First-principles data

formula & symmetry & case & theory & remark & result \\
\hline
α-SiO$_{2}$ (quartz) (10-10) with 7.6 vicinal Si–OH per nm² & - & etch step (*O)2SiF2 + HF(g) → (*O)SiF3 + *OH (HF breaking the Si-O back bond, with a neighbouring group of the surface as the proton's relay; once the site has reacted with 1 HF), A$_{cell}$ = 1.31 nm² & r²SCAN+rVV10 & - & computed initial thin-slab band gap including surface states 6.20 eV; computed HOMO–LUMO gap of the thin slab at the transition state, including surface states 6.07 eV; computed thin-slab band gap including surface states with the products adsorbed 6.15 eV \\
P42/nmc tetragonal HfO$_{2}$, La on 6.25% of cation sites, compensating O vacancies on 1.56% of O sites & - & coherent with the (111) plane of the polar phase at +3% biaxial strain, in its own most stable orientation, one SQS supercell (Hf$_{30}$La$_{2}$O$_{63}$) & r²SCAN+rVV10 & the tetragonal cell is distorted, and is tetragonal only on average & mean BEC of La 4.21 e; mean BEC of Hf 5.16 e; mean BEC of O -2.59 e \\
conversion of the ring species cyclo[CCHCHCHCH]* to cyclo[CCCHCHCH]* with release of H* onto Si/Ti-terminated Ti$_{5}$Si$_{3}$(0001) & - & - & harmonic transition-state theory on r²SCAN+rVV10//rev-vdW-DF2 & the same calculation in rev-vdW-DF2 missed its lab check on barriers; run without spin, with rev-vdW-DF2's change with spin added; the program warned about an electronic state & log10 of the forward rate constant in s⁻¹ at 200 °C 10.7; log10 of the forward rate constant in s⁻¹ at 300 °C 11.1; log10 of the forward rate constant in s⁻¹ at 400 °C 11.4; log10 of the reverse reaction rate per site in s⁻¹ at unit coverages and 300 °C -4.3 \\
amorphous Ga-Zn oxide (Ga:Zn = 5:1) & - & O atom (bonded to 2 Ga and 1 Zn at 1.81 to 2.03 Å), defect-free, quenched sample 6 & HSE06 on r²SCAN geometries & such values missed their lab check; a learned potential made the glass; the sign means little, as η is near 1 & oxygen-17 quadrupolar coupling C_Q -5.21 MHz \\
amorphous oxide with a metal composition of In:Ga:Zn = 3:1:1 & - & In atom (bonded to 5 O; to 6 O without the defect; 3.64 Å from the defect) at an O vacancy holding one H (charge +1; as H on metal; the missing O was bonded to 2 In and 2 Zn; nearest metals Zn at 1.5 Å, In at 2.2 Å, In at 2.3 Å, Zn at 2.3 Å and Zn at 3.4 Å) & HSE06 on r²SCAN geometries & such values missed their lab check, which had only other elements; a learned potential made the glass & QCC C_Q for In-115 234 MHz \\
reactant complex of the gas-phase ligand exchange Sc(Me-amd)Cp2 + AlH3 → ScHCp2 + AlH2(Me-amd) & - & singlet; Me-amd: N,N'-dimethylacetamidinate & ωB97X-D3(BJ) & - & S$_{rel}$ (298 K, 1 bar, separated reactants as zero) -191.9 J/(mol K); overall charge on the first reactant's atoms by Hirshfeld (stockholder) partitioning 0.33 e \\
gas-phase reaction SiCl$_{3}$CH$_{3}$ + HCl → SiCl$_{4}$ + CH$_{4}$ & - & - & CCSD(T)//ωB97X-D3(BJ) & the same calculation in ωB97M-V missed its lab check on activation energies & enthalpic barrier at 298 K from infinitely separated reactants along the singlet reaction path 224.1 kJ mol⁻¹ \\
gaseous RuOF3 & - & name: trifluorooxoruthenium & G0W0@ωB97X-D3(BJ)//ωB97X-D3(BJ) & not checked against measurements & binding energy of occupied level 13 counted down from the HOMO, degenerate levels counted once 18.1 eV; binding energy of occupied level 14 counted down from the HOMO, degenerate levels counted once 31.4 eV; binding energy of occupied level 15 counted down from the HOMO, degenerate levels counted once 36.3 eV \\
uncovered (111) face of aluminum & - & band of the bend of CH bonded to two C and Ru (mixed with the bend of CH bonded to two C; the 3rd highest in wavenumber of 6 such; 3 modes per cell) at the reacting site after the step RuCp2 → Ru(C5H5)* + C5H5*, 1.1 nm² per periodic cell & r²SCAN+rVV10 & such values missed their lab check in r2SCAN+rVV10; the product may have lower forms & lowest harmonic normal-mode frequency within the band 1062 1/cm; harmonic vibrational frequency of the band's highest mode 1067 1/cm \\
bare Ge(100), with buckled dimers (p(2×2)) & - & Al atom (bonded to 3 C, and to Ge of the surface) of intact adsorbed AlEt3, coverage 0.78 per nm² & HSE06 ΔSCF on r²SCAN+rVV10 geometries & its lab check passed, but had no case like this; its calibration, in a metal, may not carry over; at best metastable, as a reacted form is lower & Al 2p3/2 core ionization energy (relative to the vacuum level of the surface with no adsorbate, calibrated using one experimental peak) 76.23 eV \\
hexagonal La2O3 & P-3m1 & interstitial Pt, in the lowest form on its migration path & HSE & a rival form or path lies close; not checked against measurements & lowest principal value of the force dipole tensor at defect charge q = 0 (positive when it dilates the crystal) 12.7 eV; middle principal value of the elastic dipole tensor P$_{ij}$ at q = 0 (positive = expands the crystal) 16.5 eV; elastic dipole tensor, max. principal value (q = 0, > 0 for expansion) 29.9 eV \\
monoclinic ZrO$_{2}$ & - & Sr substitutional on Zr (Sr$_{\mathrm{Zr}}$), M$_{tot}$ = 0 μ_B at q = 0, M$_{tot}$ = 1 μ_B at q = -1, metastable state at q = -1 & HISS & one charge is never the lowest (negative U); the carrier changes its orbital on the way; one vibration describes it poorly; the host also self-traps holes; such barriers missed their lab check, and real ones can be far lower & classical activation energy for hole capture at charge -1, from the CC diagram 0.98 eV \\
one Sr atom on free-standing monolayer 1H-WS2 with O in place of one S of the upper face & - & where it lands from above, in a periodic sheet of 81 atoms & r²SCAN+rVV10 & the spin state depends on the k-mesh & HOMO energy referenced to vacuum at the atom-bearing face -3.52 eV; LUMO energy referenced to vacuum at the atom-bearing face -3.46 eV \\
fluorinated TiO$_{2}$(anatase)(101), 5.2 terminal / 5.2 bridging F per nm², with 3.4 O per nm² replaced by 2 F each & - & 1.16 nm² slab cell & RPBE//r²SCAN+rVV10 & a rebuilt layer, which a real surface needn't reach & vacuum level offset between the modified and unmodified surfaces (modified minus unmodified), referenced to the bulk-like region of the slab 0.10 eV \\
HCHO* → CH$_{2}$* + O* step on the (0001) facet of Ru precovered with 0.6 p-cymene per nm² & - & 1.59 nm² cell, cymene: p-cymene & RPBE//rev-vdW-DF2 & the clean surface's cell may differ in width & ΔE$_{TS}$ relative to the clean surface (gas-phase reference for both) 0.11 eV \\
ferroelectric orthorhombic HfO$_{2}$ & - & vacancy–Si defect pair (V$_{\mathrm{O}}$–Si$_{\mathrm{Hf}}$), charge -1, spin 1/2, on the O site with 3 Hf at a mean 2.10 Å, about C1 symmetry, nucleus: O with 3 Hf at 2.02 to 2.09 Å, 3.05 Å from the atom with the most spin & r²SCAN on HSE06 geometries & the electron may be partly the host's own & local spin population from Voronoi analysis 0.023 electrons \\
CH$_{3}$CH$_{2}$OH* → CH$_{3}$CHOH* + H* on Mo(110) already carrying 1.7 × 10¹⁴ C$_{6}$H$_{6}$/cm² & - & slab cell with a surface area of 1.75 nm² & r²SCAN+rVV10//rev-vdW-DF2 & the same calculation in rev-vdW-DF2 missed its lab check on clean surfaces' barriers & activation barrier relative to the adsorbed reactant 0.64 eV; E$_{TS}$ − E(separately adsorbed products) 1.11 eV \\
alpha-quartz GeO2 & P3121 & N on O's site next to N on O's site, charge +1, C1 symmetry, atom: the other of the defect's two N, with 1 N and 2 Ge as neighbours & r²SCAN & - & ω$_{E}$ (stiffest axis, all other atoms clamped) 856 1/cm; Einstein-oscillator wavenumber ν̃_E for one atom vibrating along its second-stiffest axis in an otherwise rigid lattice 693 1/cm; ν̃_E (softest axis, all other atoms fixed) 328 1/cm \\
CaF2 & Fm-3m & interstitial Au, in the lowest form on its migration path & r²SCAN & not checked against measurements & elastic dipole P at charge +1, Fermi level at the valence band maximum, with P$_{ij}$ = P δ$_{ij}$ (positive for expansion of the host) 11.7 eV \\
h-BN & P6$_{3}$/mmc, No. 194 & N–Mg defect pair (N$_{\mathrm{B}}$–Mg$_{\mathrm{B}}$), at the measured lattice, charge +2, spin 1/2, about C1 symmetry, nucleus: N with 3 N at 1.27 to 1.36 Å, part of the defect, 4.04 Å from the atom with the most spin & DD-PBE0 on HSE06 geometries & - & isotropic part of the nitrogen-14 hyperfine tensor -0.36 MHz; ¹⁴N dipolar HFCC A$_{dip}$ (A∥ = A$_{iso}$ + 2A_dip) -0.42 MHz; ¹⁴N nuclear quadrupole coupling constant 0.88 MHz; local spin population from Voronoi analysis -0.004 electrons \\
amorphous Ga-Zn-O with Ga:Zn = 2:1 & - & O atom (neighbours Ga at 1.81 Å (which has 3 O), Zn at 1.92 Å (4 O), Zn at 1.95 Å (4 O); 2.14 Å from the defect) at an O vacancy (charge +1; the missing O was bonded to 2 Ga and 1 Zn; nearest metals Ga at 1.7 Å, Ga at 1.8 Å, Zn at 2.1 Å, Zn at 3.1 Å and Ga at 3.3 Å) & r²SCAN & not checked against measurements; a learned potential made the glass; this form is never the stable one in HSE06 & oxygen-17 isotropic hyperfine coupling (HFC) -65.6 MHz; oxygen-17 principal hyperfine parameter A of smallest magnitude -49.3 MHz; principal value of A(¹⁷O) with the second-largest magnitude -49.8 MHz; ¹⁷O HFC tensor principal value of greatest magnitude -97.8 MHz \\
[Te(PO$_{4}$)(OH)$_{5}$]²⁻ in aqueous solution & - & octahedral, singlet, ligand bound by 1 phosphoryl O; ligand, in any protonation state: phosphate & B3LYP-D4/C-PCM with no outer waters & - & highest harmonic vibrational frequency 3739 1/cm \\
SiHF3 adsorbed on Si-terminated HfSi(210) (axes b < c < a) & - & - & optB88-vdW//rev-vdW-DF2 & the same calculation in rev-vdW-DF2 missed its lab check on binding energies; some starts fell apart, so it may be short-lived & harmonic free energy of adsorption at 10 Pa and 200 °C 0.22 eV; harmonic free energy of adsorption at 10 Pa and 300 °C 0.47 eV; harmonic free energy of adsorption at 10 Pa and 400 °C 0.73 eV \\
Ta2AlC & P63/mmc & B migration by the interstitial mechanism, at rest B takes a site of C and pushes that atom out, in the slowest direction, along [001] & r²SCAN+rVV10 + harmonic transition-state theory on rescaled r²SCAN geometries and vibrations & not checked against measurements; the lowest interstitial has a host atom off its site, which may take a high barrier to reach; in the undisturbed crystal it would dissolve less, bind to vacancies more strongly and perhaps move faster; most of the impurity would be trapped at vacancies, so a measured diffusivity would be lower; reaching this path from the most stable site may cost more & common logarithm of the diffusion constant in m² s⁻¹ at 100 °C -66.8; common logarithm of the diffusion constant in m² s⁻¹ at 400 °C -39.6; common logarithm of the diffusion constant in m² s⁻¹ at 800 °C -27.0; apparent activation energy of the diffusion coefficient at 400 °C 4.51 eV; log10 of the diffusion pre-exponential factor D$_{0}$ (m²/s) at 400 °C -5.8 \\